Relaxed structures from a DFT study of interstitial F at the Σ3 (111)[1-10] symmetric tilt grain boundary in diamond-cubic Si

They can include metastable forms and reference structures, such as a clean host or a free molecule. Learned potentials proposed many of the starting structures, and made any amorphous part.

A periodic cell (FSi216, charge +1), relaxed in r2SCAN:
217
Lattice="16.3327 0 0 0 16.3327 0 0 0 16.3327" pbc="T T T"
Si 2.715 0.002 0.008
Si 8.153 0.014 0.025
Si -0.001 2.72 0.002
Si 5.44 2.727 0.009
Si 10.882 2.742 0.024
Si 2.723 5.444 0.002
Si 8.164 5.452 0.008
Si 5.446 8.167 0.002
Si 10.891 8.166 -0.001
Si 8.169 10.888 0.003
Si 13.614 10.885 0.003
Si 0 13.608 -0.001
Si 5.424 13.617 0.024
Si 10.885 13.614 0.011
Si 13.611 16.33 0.003
Si 4.082 1.36 1.367
Si 9.526 1.369 1.377
Si 14.974 1.356 1.362
Si 1.364 4.079 1.361
Si 6.806 4.085 1.367
Si 12.255 4.087 1.369
Si 4.087 6.802 1.361
Si 9.53 6.808 1.364
Si 14.979 6.797 1.353
Si 1.369 9.52 1.353
Si 6.81 9.525 1.362
Si 12.253 9.523 1.36
Si 4.079 12.244 1.369
Si 9.527 12.248 1.366
Si 14.976 12.246 1.36
Si 1.358 14.969 1.364
Si 6.798 14.973 1.377
Si 12.251 14.972 1.367
Si 5.441 0.002 2.734
Si 10.89 0 2.727
Si 2.723 2.72 2.726
Si 8.164 2.726 2.734
Si 13.613 2.715 2.723
Si 0.004 5.438 2.72
Si 5.446 5.444 2.726
Si 10.888 5.436 2.718
Si 2.728 8.162 2.72
Si 8.168 8.166 2.725
Si 13.617 8.154 2.71
Si 0.012 10.882 2.71
Si 5.451 10.886 2.723
Si 10.891 10.883 2.72
Si 2.73 13.611 2.719
Si 8.166 13.609 2.727
Si 13.616 13.608 2.72
Si 0 16.331 2.725
Si 1.364 1.355 4.085
Si 6.806 1.36 4.092
Si 12.252 1.356 4.088
Si 4.087 4.079 4.085
Si 9.53 4.082 4.09
Si 14.979 4.071 4.079
Si 1.37 6.796 4.078
Si 6.811 6.803 4.085
Si 12.261 6.78 4.063
Si 4.095 9.52 4.079
Si 9.532 9.526 4.084
Si 14.99 9.509 4.062
Si 1.385 12.238 4.063
Si 6.81 12.247 4.088
Si 12.257 12.241 4.075
Si 4.084 14.969 4.09
Si 9.528 14.971 4.083
Si 14.973 14.967 4.084
Si 0.003 2.713 5.445
Si 5.446 2.72 5.449
Si 10.891 2.717 5.448
Si 2.728 5.438 5.445
Si 8.168 5.443 5.449
Si 13.617 5.428 5.436
Si 10.889 8.124 5.406
Si 0.011 8.155 5.437
Si 5.453 8.163 5.445
Si 2.738 10.882 5.436
Si 13.63 10.869 5.412
Si 0.041 13.61 5.407
Si 5.449 13.608 5.448
Si 10.895 13.604 5.433
Si 2.723 16.331 5.449
Si 8.17 16.328 5.449
Si 8.172 10.888 5.452
Si 13.611 16.327 5.452
Si 12.287 9.451 6.734
Si 15.047 12.212 6.734
Si 4.087 1.356 6.807
Si 9.532 1.353 6.811
Si 14.972 1.356 6.809
Si 1.369 4.071 6.802
Si 6.81 4.079 6.807
Si 12.253 4.078 6.805
Si 4.095 6.797 6.802
Si 9.532 6.802 6.808
Si 14.99 6.779 6.791
Si 1.387 9.509 6.791
Si 6.81 9.527 6.809
Si 4.088 12.246 6.805
Si 9.545 12.254 6.806
Si 1.364 14.967 6.808
Si 6.813 14.967 6.811
Si 12.245 14.954 6.806
Si 10.899 10.783 8.065
Si 13.715 13.6 8.066
Si 10.898 -0.001 8.183
Si 2.726 2.714 8.168
Si 8.169 2.72 8.17
Si 13.614 2.721 8.167
Si 0.012 5.428 8.165
Si 5.452 5.44 8.168
Si 10.891 5.438 8.165
Si 13.63 8.13 8.151
Si 2.738 8.154 8.165
Si 8.172 8.169 8.17
Si 0.036 10.869 8.151
Si 5.445 10.885 8.167
Si 2.728 13.608 8.165
Si 8.167 13.601 8.183
Si 5.446 16.329 8.17
Si 16.329 16.327 8.17
Si 12.579 11.919 9.202
Si 1.36 1.356 9.53
Si 6.768 1.397 9.527
Si 12.247 1.372 9.534
Si 4.08 4.086 9.527
Si 9.527 4.084 9.53
Si 14.976 4.078 9.529
Si 1.386 6.78 9.52
Si 6.81 6.806 9.53
Si 12.258 6.793 9.524
Si 4.088 9.523 9.528
Si 9.545 9.524 9.536
Si 15.047 9.451 9.495
Si 1.373 12.241 9.524
Si 6.794 12.252 9.534
Si 4.082 14.972 9.53
Si 14.975 14.954 9.536
Si 9.428 15.071 9.537
F 11.57 12.92 10.216
Si 2.722 0 10.891
Si 13.598 -0.001 10.884
Si 8.096 0.07 10.926
Si 0 2.717 10.89
Si 5.425 2.741 10.9
Si 10.885 2.729 10.896
Si 2.731 5.436 10.893
Si 8.166 5.444 10.891
Si 13.616 5.438 10.89
Si 0.042 8.124 10.892
Si 5.449 8.166 10.89
Si 10.895 8.15 10.886
Si 13.716 10.783 10.882
Si 2.728 10.883 10.89
Si 8.167 10.901 10.884
Si 0.015 13.604 10.886
Si 5.437 13.614 10.896
Si 10.564 13.935 11.218
Si 14.97 1.353 12.249
Si 14.973 6.802 12.249
Si 1.364 9.525 12.249
Si 6.813 9.529 12.249
Si 12.245 9.524 12.236
Si 14.975 12.254 12.236
Si 4.072 1.368 12.255
Si 9.513 1.392 12.269
Si 1.358 4.082 12.251
Si 6.798 4.094 12.255
Si 12.251 4.085 12.255
Si 4.084 6.808 12.251
Si 9.528 6.801 12.253
Si 4.082 12.248 12.255
Si 1.365 14.971 12.253
Si 6.774 14.986 12.269
Si 9.426 12.255 12.355
Si 12.244 15.072 12.354
Si 5.423 0.014 13.629
Si 2.715 2.725 13.617
Si 8.153 2.743 13.629
Si 13.611 2.721 13.612
Si 0 5.443 13.613
Si 10.89 5.444 13.615
Si 5.441 5.451 13.617
Si 2.723 8.166 13.613
Si 8.17 8.166 13.611
Si 13.611 8.169 13.609
Si 5.445 10.888 13.612
Si 10.897 10.901 13.614
Si 16.329 10.888 13.609
Si 2.722 13.609 13.615
Si 13.598 13.601 13.614
Si -0.001 16.328 13.611
Si 10.856 0.071 13.685
Si 8.095 13.643 13.686
Si 1.357 1.36 14.975
Si 6.799 1.367 14.983
Si 12.253 1.398 15.013
Si 4.082 4.085 14.975
Si 9.526 4.094 14.984
Si 14.974 4.08 14.971
Si 1.364 6.802 14.97
Si 6.806 6.809 14.975
Si 12.252 6.806 14.971
Si 4.086 9.524 14.971
Si 9.531 9.528 14.968
Si 14.972 9.527 14.971
Si 1.36 12.247 14.971
Si 6.768 12.246 15.013
Si 12.247 12.252 14.986
Si 4.072 14.973 14.984
Si 9.512 14.986 15.007
Si 14.97 14.967 14.968
Si 13.613 5.441 16.329
Si 0.004 8.162 16.328
Si 2.725 10.886 16.329

A periodic cell (FSi180, charge +1), relaxed in r2SCAN:
181
Lattice="11.549 0 0 5.7745 10.0017 0 0 0 31.4711" pbc="T T T"
Si 3.849 1.091 1.175
Si 7.696 1.089 1.175
Si 11.548 1.083 1.171
Si 5.766 4.42 1.178
Si 9.621 4.413 1.171
Si 13.469 4.426 1.179
Si 7.697 7.729 1.153
Si 11.544 7.757 1.173
Si 15.396 7.758 1.174
Si 7.701 9.949 1.916
Si 3.841 3.314 1.974
Si 7.693 3.31 1.962
Si 11.548 3.306 1.961
Si 5.767 6.641 1.962
Si 9.625 6.633 1.955
Si 13.47 6.65 1.961
Si 11.546 9.979 1.961
Si 15.396 9.98 1.96
Si 3.846 3.307 4.337
Si 7.69 3.312 4.316
Si 11.539 3.296 4.319
Si 5.765 6.631 4.319
Si 9.626 6.617 4.309
Si 13.471 6.66 4.315
Si 7.703 9.898 4.254
Si 11.547 9.977 4.315
Si 15.396 9.981 4.314
Si 1.917 2.116 4.998
Si 5.77 2.195 5.106
Si 9.612 2.199 5.101
Si 3.828 5.543 5.12
Si 7.693 5.529 5.11
Si 11.565 5.525 5.097
Si 9.638 8.836 5.091
Si 5.766 8.857 5.095
Si 13.473 8.879 5.108
Si 1.942 1.714 7.289
Si 9.657 8.771 7.447
Si 5.739 2.219 7.458
Si 9.608 2.228 7.454
Si 7.678 5.527 7.467
Si 11.5 5.576 7.453
Si 3.914 5.722 7.476
Si 5.813 8.896 7.453
Si 13.478 8.921 7.464
F 2.272 3.333 7.862
Si 3.914 0.943 8.258
Si 7.678 1.137 8.266
Si 11.5 1.089 8.28
Si 5.739 4.445 8.275
Si 9.609 4.437 8.279
Si 7.704 7.745 8.269
Si 11.587 7.771 8.28
Si 15.432 7.896 8.285
Si 13.492 4.95 8.443
Si 3.828 1.12 10.614
Si 7.693 1.135 10.623
Si 11.565 1.139 10.637
Si 5.77 4.468 10.627
Si 9.612 4.465 10.632
Si 7.698 7.787 10.624
Si 11.54 7.808 10.637
Si 15.412 7.83 10.642
Si 13.466 4.547 10.734
Si 1.922 0.004 11.418
Si 5.765 0.033 11.414
Si 9.626 0.047 11.424
Si 3.847 3.357 11.396
Si 7.69 3.352 11.417
Si 11.539 3.369 11.415
Si 5.772 6.689 11.418
Si 9.622 6.685 11.418
Si 13.478 6.767 11.478
Si 1.921 0.014 13.772
Si 5.767 0.023 13.771
Si 9.624 0.031 13.778
Si 3.84 3.349 13.759
Si 7.693 3.354 13.771
Si 11.548 3.358 13.772
Si 5.772 6.687 13.772
Si 9.621 6.686 13.772
Si 13.476 6.716 13.816
Si 1.92 2.238 14.554
Si 5.766 2.244 14.555
Si 9.621 2.251 14.562
Si 3.849 5.573 14.557
Si 7.696 5.575 14.558
Si 11.548 5.581 14.561
Si 5.769 8.909 14.559
Si 9.621 8.908 14.559
Si 13.472 8.936 14.579
Si 1.921 2.235 16.93
Si 5.768 2.237 16.932
Si 9.621 2.24 16.936
Si 3.847 5.567 16.933
Si 7.696 5.57 16.933
Si 11.546 5.571 16.936
Si 5.77 8.903 16.935
Si 9.621 8.903 16.934
Si 13.47 8.914 16.948
Si 1.921 0.012 17.718
Si 5.767 0.017 17.724
Si 9.624 0.017 17.725
Si 3.844 3.345 17.719
Si 7.694 3.347 17.719
Si 11.547 3.347 17.72
Si 5.771 6.679 17.719
Si 9.62 6.68 17.72
Si 13.472 6.683 17.718
Si 1.921 0.006 20.073
Si 5.769 0.008 20.077
Si 9.623 0.008 20.078
Si 3.846 3.339 20.074
Si 7.695 3.34 20.073
Si 11.546 3.34 20.074
Si 5.771 6.674 20.073
Si 9.621 6.674 20.074
Si 13.471 6.675 20.073
Si 3.845 1.117 20.857
Si 7.696 1.117 20.856
Si 11.547 1.117 20.858
Si 9.621 4.45 20.854
Si 5.77 4.45 20.855
Si 13.471 4.451 20.854
Si 7.696 7.784 20.855
Si 11.546 7.785 20.854
Si 15.396 7.785 20.855
Si 3.846 1.11 23.213
Si 7.696 1.11 23.212
Si 11.546 1.11 23.213
Si 5.771 4.444 23.211
Si 9.621 4.443 23.21
Si 13.471 4.443 23.209
Si 7.696 7.777 23.211
Si 11.546 7.778 23.21
Si 15.395 7.778 23.211
Si 1.922 2.221 23.994
Si 5.771 2.22 23.993
Si 9.621 2.22 23.994
Si 3.845 5.554 23.991
Si 7.696 5.554 23.992
Si 11.546 5.554 23.991
Si 5.771 8.888 23.994
Si 9.621 8.888 23.993
Si 13.47 8.888 23.993
Si 1.922 2.213 26.35
Si 5.77 2.214 26.349
Si 9.621 2.214 26.35
Si 3.845 5.547 26.346
Si 7.696 5.547 26.348
Si 11.547 5.546 26.346
Si 5.771 8.881 26.35
Si 9.621 8.88 26.349
Si 13.47 8.881 26.349
Si 3.845 3.325 27.13
Si 7.695 3.324 27.131
Si 11.546 3.324 27.13
Si 5.769 6.656 27.127
Si 9.623 6.656 27.126
Si 13.47 6.658 27.131
Si 7.697 9.991 27.131
Si 11.545 9.992 27.13
Si 15.395 9.992 27.13
Si 3.845 3.318 29.485
Si 7.694 3.317 29.485
Si 11.548 3.317 29.484
Si 5.767 6.647 29.48
Si 9.625 6.646 29.479
Si 13.47 6.652 29.486
Si 7.698 9.982 29.486
Si 11.546 9.986 29.485
Si 15.395 9.986 29.484
Si 3.847 1.097 30.27
Si 7.696 1.094 30.27
Si 11.546 1.093 30.268
Si 5.769 4.426 30.272
Si 9.622 4.424 30.268
Si 13.47 4.429 30.273
Si 7.696 7.751 30.255
Si 11.545 7.763 30.269
Si 15.396 7.763 30.27

A periodic cell (FSi180, charge +1), relaxed in r2SCAN:
181
Lattice="11.549 0 0 5.7745 10.0017 0 0 0 31.4711" pbc="T T T"
Si 3.867 1.123 1.176
Si 7.716 1.127 1.173
Si 11.564 1.125 1.179
Si 5.817 4.472 1.153
Si 9.651 4.464 1.171
Si 13.498 4.46 1.172
Si 7.717 7.799 1.178
Si 11.567 7.793 1.175
Si 15.416 7.792 1.174
Si 3.897 3.359 1.916
Si 1.938 0.018 1.974
Si 5.793 0.014 1.961
Si 9.638 0.013 1.961
Si 11.573 3.349 1.961
Si 7.73 3.351 1.955
Si 5.794 6.688 1.962
Si 9.642 6.685 1.962
Si 13.492 6.681 1.96
Si 1.947 0.017 4.337
Si 5.795 0.014 4.315
Si 9.63 0.006 4.315
Si 3.941 3.382 4.254
Si 7.744 3.358 4.309
Si 11.578 3.362 4.319
Si 5.801 6.694 4.319
Si 9.639 6.687 4.316
Si 13.491 6.681 4.314
Si 2.013 2.283 5
Si 5.828 2.238 5.091
Si 9.66 2.225 5.096
Si 3.874 5.58 5.095
Si 7.72 5.576 5.11
Si 11.563 5.579 5.101
Si 5.775 8.916 5.12
Si 9.646 8.908 5.106
Si 13.483 8.897 5.108
Si 2.373 2.461 7.29
Si 5.894 2.254 7.447
Si 9.582 2.256 7.452
Si 3.865 5.521 7.453
Si 7.714 5.59 7.467
Si 11.537 5.568 7.454
Si 5.664 8.752 7.476
Si 9.61 8.923 7.458
Si 13.45 8.871 7.464
F 1.136 1.367 7.864
Si 4.027 1.14 8.258
Si 7.726 1.083 8.28
Si 5.806 4.458 8.269
Si 9.624 4.463 8.279
Si 13.469 4.499 8.28
Si 15.315 7.692 8.285
Si 7.682 7.81 8.275
Si 11.516 7.785 8.266
Si 11.12 0.844 8.443
Si 3.83 1.125 10.614
Si 7.67 1.104 10.638
Si 5.767 4.442 10.624
Si 9.601 4.446 10.631
Si 13.458 4.417 10.637
Si 15.361 7.742 10.642
Si 7.677 7.771 10.627
Si 11.525 7.773 10.623
Si 11.456 1.067 10.734
Si 3.845 3.334 11.418
Si 7.683 3.327 11.418
Si 11.514 3.325 11.415
Si 13.434 6.643 11.424
Si 5.755 6.659 11.418
Si 9.603 6.667 11.417
Si 7.677 9.993 11.397
Si 11.516 9.994 11.414
Si 15.314 9.949 11.478
Si 1.907 0 13.759
Si 3.835 3.33 13.772
Si 7.682 3.327 13.772
Si 11.528 3.323 13.772
Si 5.757 6.661 13.772
Si 9.604 6.663 13.771
Si 13.447 6.652 13.778
Si 11.525 9.997 13.771
Si 15.357 9.976 13.817
Si 1.909 2.219 14.554
Si 5.758 2.216 14.559
Si 9.603 2.212 14.561
Si 11.523 5.545 14.562
Si 3.831 5.552 14.559
Si 7.682 5.55 14.558
Si 5.76 8.883 14.558
Si 9.601 8.887 14.555
Si 13.433 8.87 14.579
Si 1.912 2.22 16.931
Si 5.762 2.219 16.934
Si 9.61 2.218 16.936
Si 3.836 5.554 16.935
Si 7.686 5.553 16.933
Si 11.533 5.55 16.936
Si 5.764 8.887 16.933
Si 9.608 8.888 16.932
Si 13.451 8.881 16.948
Si 3.837 3.331 17.718
Si 7.687 3.331 17.72
Si 11.537 3.329 17.72
Si 5.763 6.665 17.719
Si 9.61 6.666 17.719
Si 13.459 6.659 17.725
Si 7.686 10 17.72
Si 11.531 10 17.724
Si 15.384 9.996 17.718
Si 1.918 0.001 20.074
Si 5.765 0.001 20.077
Si 3.843 3.334 20.073
Si 7.692 3.334 20.074
Si 11.542 3.333 20.074
Si 5.768 6.668 20.073
Si 9.617 6.668 20.073
Si 13.466 6.665 20.078
Si 15.391 10.001 20.073
Si 3.842 1.113 20.857
Si 7.693 1.111 20.854
Si 11.542 1.111 20.854
Si 5.768 4.446 20.855
Si 9.618 4.446 20.854
Si 13.467 4.444 20.858
Si 7.693 7.78 20.855
Si 11.542 7.779 20.856
Si 15.392 7.779 20.855
Si 3.849 1.116 23.213
Si 7.699 1.115 23.21
Si 11.549 1.115 23.21
Si 5.774 4.449 23.211
Si 9.624 4.449 23.21
Si 13.473 4.448 23.213
Si 7.699 7.784 23.211
Si 11.548 7.783 23.212
Si 15.398 7.783 23.211
Si 1.925 2.227 23.994
Si 5.775 2.227 23.993
Si 9.625 2.226 23.991
Si 3.85 5.561 23.994
Si 7.7 5.561 23.992
Si 11.549 5.561 23.994
Si 5.774 8.895 23.991
Si 9.624 8.895 23.994
Si 13.474 8.895 23.993
Si 1.932 2.23 26.35
Si 5.782 2.23 26.349
Si 9.632 2.229 26.346
Si 3.857 5.564 26.35
Si 7.706 5.565 26.348
Si 5.78 8.9 26.346
Si 9.63 8.899 26.349
Si 13.48 8.898 26.349
Si 11.555 5.564 26.35
Si 1.931 0.008 27.13
Si 5.781 0.008 27.131
Si 9.631 0.008 27.131
Si 3.858 3.342 27.131
Si 7.709 3.341 27.126
Si 11.556 3.341 27.13
Si 5.782 6.679 27.127
Si 9.631 6.677 27.131
Si 13.481 6.676 27.13
Si 1.936 0.012 29.485
Si 5.787 0.011 29.485
Si 9.636 0.011 29.486
Si 3.866 3.345 29.487
Si 7.718 3.344 29.479
Si 11.564 3.344 29.484
Si 5.789 6.685 29.48
Si 9.636 6.681 29.485
Si 13.486 6.679 29.484
Si 3.861 1.121 30.271
Si 7.712 1.124 30.269
Si 11.561 1.123 30.273
Si 5.798 4.462 30.255
Si 9.641 4.458 30.268
Si 13.488 4.457 30.268
Si 7.713 7.794 30.273
Si 11.562 7.791 30.271
Si 15.412 7.79 30.27

A periodic cell (FSi180, charge +1), relaxed in r2SCAN:
181
Lattice="11.549 0 0 5.7745 10.0017 0 0 0 31.4711" pbc="T T T"
Si 3.838 1.123 1.181
Si 7.685 1.125 1.175
Si 11.534 1.12 1.177
Si 5.751 4.461 1.173
Si 9.585 4.47 1.156
Si 13.453 4.458 1.173
Si 7.684 7.796 1.179
Si 11.535 7.79 1.176
Si 15.384 7.791 1.176
Si 11.505 3.356 1.918
Si 1.915 0.015 1.976
Si 5.764 0.011 1.963
Si 9.608 0.011 1.963
Si 3.829 3.346 1.963
Si 7.671 3.349 1.957
Si 5.76 6.683 1.964
Si 9.607 6.685 1.964
Si 13.459 6.679 1.962
Si 1.906 0.014 4.338
Si 5.771 0.003 4.317
Si 9.606 0.012 4.316
Si 3.824 3.36 4.32
Si 7.657 3.356 4.311
Si 11.46 3.38 4.257
Si 5.763 6.685 4.318
Si 9.6 6.692 4.321
Si 13.459 6.678 4.316
Si 1.84 2.28 5.001
Si 5.742 2.222 5.098
Si 9.572 2.235 5.093
Si 3.838 5.577 5.103
Si 7.681 5.574 5.112
Si 11.527 5.578 5.097
Si 5.756 8.906 5.108
Si 9.626 8.913 5.121
Si 13.467 8.895 5.11
Si 1.476 2.46 7.292
Si 9.505 2.251 7.449
Si 5.817 2.253 7.454
Si 11.536 5.518 7.455
Si 3.864 5.565 7.456
Si 7.687 5.588 7.469
Si 9.736 8.75 7.478
Si 5.791 8.921 7.459
Si 13.5 8.868 7.466
F 2.712 1.366 7.872
Si 7.674 1.08 8.282
Si 11.373 1.137 8.259
Si 5.777 4.461 8.281
Si 9.594 4.455 8.271
Si 13.481 4.497 8.283
Si 11.634 7.69 8.287
Si 7.719 7.808 8.277
Si 15.434 7.783 8.268
Si 4.28 0.841 8.445
Si 7.731 1.101 10.64
Si 11.57 1.123 10.615
Si 5.8 4.444 10.633
Si 9.633 4.44 10.626
Si 13.492 4.415 10.639
Si 11.588 7.739 10.644
Si 7.724 7.769 10.629
Si 15.425 7.77 10.625
Si 3.945 1.064 10.736
Si 3.887 3.322 11.416
Si 7.718 3.325 11.42
Si 11.556 3.331 11.419
Si 13.516 6.641 11.426
Si 5.798 6.665 11.419
Si 9.646 6.657 11.42
Si 7.723 9.991 11.398
Si 15.434 9.991 11.415
Si 11.635 9.946 11.481
Si 3.873 3.32 13.773
Si 7.719 3.325 13.774
Si 11.566 3.328 13.774
Si 13.503 6.649 13.78
Si 5.797 6.661 13.773
Si 9.644 6.658 13.774
Si 7.72 9.999 13.76
Si 11.593 9.973 13.819
Si 15.424 9.994 13.772
Si 1.943 2.216 14.556
Si 5.799 2.209 14.563
Si 9.643 2.214 14.561
Si 3.878 5.542 14.564
Si 7.72 5.548 14.56
Si 11.57 5.549 14.561
Si 5.8 8.884 14.557
Si 9.642 8.88 14.559
Si 13.517 8.867 14.581
Si 1.94 2.217 16.932
Si 5.791 2.215 16.938
Si 9.639 2.216 16.936
Si 3.868 5.548 16.938
Si 7.715 5.55 16.935
Si 11.565 5.551 16.936
Si 5.793 8.886 16.933
Si 9.637 8.884 16.935
Si 13.499 8.879 16.95
Si 3.864 3.326 17.722
Si 7.714 3.329 17.722
Si 11.563 3.329 17.72
Si 5.791 6.663 17.721
Si 9.638 6.662 17.721
Si 13.491 6.656 17.727
Si 7.714 9.998 17.721
Si 11.566 9.993 17.719
Si 15.419 9.997 17.726
Si 3.859 3.331 20.076
Si 7.709 3.331 20.076
Si 11.559 3.332 20.075
Si 5.785 6.666 20.075
Si 9.634 6.666 20.075
Si 13.485 6.662 20.08
Si 7.709 10 20.075
Si 11.559 9.998 20.074
Si 15.411 10 20.079
Si 3.859 1.109 20.856
Si 7.708 1.109 20.856
Si 11.559 1.11 20.859
Si 5.783 4.443 20.856
Si 9.633 4.443 20.857
Si 13.483 4.441 20.86
Si 7.708 7.778 20.856
Si 11.558 7.776 20.857
Si 15.408 7.777 20.858
Si 3.852 1.113 23.211
Si 7.702 1.112 23.212
Si 11.553 1.113 23.214
Si 5.777 4.447 23.212
Si 9.627 4.447 23.213
Si 13.477 4.446 23.215
Si 7.703 7.781 23.212
Si 11.552 7.78 23.213
Si 15.402 7.78 23.214
Si 1.927 2.224 23.996
Si 5.776 2.224 23.993
Si 9.626 2.225 23.995
Si 3.852 5.558 23.996
Si 7.701 5.559 23.994
Si 11.551 5.558 23.995
Si 5.777 8.893 23.995
Si 9.627 8.893 23.993
Si 13.476 8.892 23.995
Si 5.769 2.227 26.348
Si 7.696 5.562 26.349
Si 9.621 8.897 26.348
Si 1.921 2.228 26.352
Si 9.62 2.228 26.351
Si 3.847 5.562 26.352
Si 11.545 5.562 26.352
Si 5.772 8.896 26.351
Si 13.471 8.896 26.351
Si 1.921 0.006 27.132
Si 5.77 0.006 27.132
Si 9.62 0.006 27.132
Si 3.845 3.339 27.132
Si 7.692 3.339 27.128
Si 11.544 3.339 27.133
Si 5.771 6.674 27.132
Si 9.619 6.676 27.129
Si 13.47 6.674 27.132
Si 1.917 0.01 29.486
Si 5.766 0.009 29.487
Si 9.615 0.009 29.487
Si 3.838 3.342 29.486
Si 7.684 3.342 29.481
Si 11.536 3.343 29.488
Si 5.765 6.678 29.487
Si 9.613 6.682 29.482
Si 13.465 6.677 29.486
Si 3.84 1.12 30.275
Si 7.69 1.121 30.271
Si 11.54 1.119 30.272
Si 5.76 4.456 30.269
Si 9.604 4.46 30.258
Si 13.462 4.454 30.27
Si 7.689 7.791 30.274
Si 11.539 7.788 30.272
Si 15.388 7.788 30.272

A periodic cell (FSi180, charge +1), relaxed in r2SCAN:
181
Lattice="11.549 0 0 5.7745 10.0017 0 0 0 31.4711" pbc="T T T"
Si 3.864 1.116 1.181
Si 7.719 1.124 1.173
Si 11.564 1.119 1.176
Si 13.495 4.45 1.179
Si 5.787 4.454 1.177
Si 9.663 4.467 1.155
Si 7.716 7.785 1.175
Si 11.573 7.792 1.173
Si 15.415 7.787 1.176
Si 7.739 3.361 1.918
Si 1.938 0.005 1.962
Si 5.794 0.012 1.963
Si 9.639 0.008 1.962
Si 3.866 3.335 1.976
Si 11.57 3.34 1.964
Si 5.79 6.676 1.963
Si 9.65 6.685 1.957
Si 13.492 6.673 1.964
Si 1.928 0.001 4.317
Si 5.808 0.01 4.32
Si 9.639 0.008 4.316
Si 3.869 3.344 4.338
Si 11.58 3.343 4.321
Si 7.781 3.388 4.257
Si 5.792 6.677 4.316
Si 9.662 6.693 4.311
Si 13.493 6.669 4.318
Si 5.865 2.267 5.001
Si 1.942 2.209 5.121
Si 9.652 2.231 5.097
Si 3.87 5.565 5.107
Si 7.735 5.595 5.093
Si 11.571 5.564 5.112
Si 5.78 8.894 5.11
Si 9.639 8.919 5.098
Si 13.495 8.89 5.103
Si 6.201 2.492 7.291
Si 7.782 5.645 7.449
Si 1.745 2.195 7.477
Si 9.595 2.253 7.455
Si 3.866 5.527 7.459
Si 11.581 5.552 7.468
Si 9.628 8.838 7.454
Si 5.741 8.879 7.466
Si 13.473 8.874 7.455
F 4.635 1.97 7.872
Si 7.738 1.079 8.282
Si 11.427 1.081 8.287
Si 13.487 4.413 8.277
Si 9.647 4.466 8.271
Si 5.884 4.585 8.259
Si 15.382 7.747 8.268
Si 7.683 7.817 8.282
Si 11.559 7.769 8.281
Si 3.399 0.874 8.445
Si 7.662 1.111 10.638
Si 11.493 1.097 10.644
Si 5.772 4.421 10.615
Si 9.613 4.439 10.626
Si 13.451 4.428 10.629
Si 7.673 7.756 10.639
Si 11.533 7.758 10.633
Si 15.376 7.76 10.624
Si 3.76 1.052 10.736
Si 3.826 3.318 11.398
Si 7.692 3.329 11.419
Si 11.527 3.321 11.42
Si 5.746 6.642 11.415
Si 13.458 6.649 11.418
Si 9.605 6.656 11.42
Si 11.519 9.975 11.416
Si 15.352 9.979 11.425
Si 7.606 9.954 11.48
Si 3.836 3.317 13.76
Si 7.684 3.322 13.774
Si 11.529 3.321 13.774
Si 5.753 6.649 13.772
Si 9.605 6.655 13.774
Si 13.455 6.651 13.773
Si 7.651 9.978 13.818
Si 11.524 9.988 13.773
Si 15.366 9.985 13.779
Si 1.906 2.213 14.559
Si 5.758 2.21 14.556
Si 9.606 2.208 14.561
Si 3.83 5.538 14.557
Si 7.681 5.544 14.561
Si 11.53 5.543 14.56
Si 5.731 8.864 14.581
Si 9.598 8.876 14.563
Si 13.446 8.873 14.563
Si 1.911 2.214 16.935
Si 5.761 2.212 16.932
Si 9.61 2.211 16.936
Si 3.835 5.543 16.933
Si 7.685 5.547 16.936
Si 11.534 5.546 16.935
Si 9.608 8.88 16.938
Si 13.455 8.878 16.938
Si 5.75 8.874 16.95
Si 3.837 3.323 17.721
Si 7.686 3.324 17.72
Si 11.535 3.324 17.721
Si 5.759 6.652 17.726
Si 9.61 6.657 17.721
Si 13.46 6.656 17.721
Si 7.681 9.991 17.719
Si 11.533 9.993 17.721
Si 15.378 9.992 17.727
Si 3.842 3.326 20.075
Si 7.691 3.327 20.075
Si 11.541 3.327 20.075
Si 5.765 6.658 20.079
Si 9.616 6.661 20.076
Si 13.466 6.66 20.075
Si 7.69 9.995 20.074
Si 11.54 9.995 20.076
Si 15.387 9.995 20.079
Si 3.841 1.105 20.856
Si 7.69 1.106 20.859
Si 11.54 1.105 20.857
Si 5.767 4.437 20.859
Si 9.616 4.438 20.856
Si 13.466 4.438 20.856
Si 7.691 7.772 20.856
Si 11.541 7.773 20.856
Si 15.39 7.772 20.858
Si 3.848 1.108 23.211
Si 7.697 1.108 23.215
Si 11.547 1.108 23.213
Si 5.773 4.441 23.214
Si 9.622 4.442 23.213
Si 13.472 4.442 23.212
Si 7.697 7.776 23.212
Si 11.547 7.776 23.212
Si 15.396 7.775 23.214
Si 1.924 2.219 23.993
Si 5.773 2.22 23.996
Si 9.623 2.22 23.995
Si 3.849 5.553 23.995
Si 7.698 5.554 23.994
Si 11.548 5.554 23.993
Si 5.773 8.887 23.995
Si 9.623 8.888 23.993
Si 13.472 8.887 23.995
Si 1.931 2.222 26.348
Si 11.554 5.557 26.349
Si 9.629 8.893 26.348
Si 5.779 2.224 26.351
Si 9.629 2.224 26.351
Si 3.854 5.556 26.351
Si 7.704 5.558 26.35
Si 5.779 8.891 26.351
Si 13.478 8.891 26.352
Si 1.93 0.001 27.132
Si 5.779 0.002 27.132
Si 9.629 0.001 27.132
Si 3.855 3.334 27.132
Si 7.705 3.336 27.133
Si 11.557 3.334 27.128
Si 5.78 6.669 27.132
Si 9.63 6.672 27.128
Si 13.479 6.668 27.132
Si 1.935 0.004 29.487
Si 5.785 0.006 29.486
Si 9.635 0.004 29.486
Si 3.861 3.336 29.486
Si 7.712 3.341 29.488
Si 11.565 3.337 29.481
Si 5.785 6.672 29.487
Si 9.637 6.678 29.481
Si 13.486 6.671 29.487
Si 3.86 1.115 30.275
Si 7.711 1.117 30.269
Si 11.56 1.116 30.271
Si 5.783 4.45 30.272
Si 13.488 4.449 30.274
Si 9.645 4.455 30.257
Si 7.711 7.783 30.271
Si 11.563 7.787 30.269
Si 15.41 7.784 30.272
